r²SCAN+rVV10 run on LiCu3I4 in P-43m finished: volume per atom = 27.8 Å3/atom
r²SCAN+U run on LuFeF6 in #225 finished: volume per atom = 16.8 Å3/atom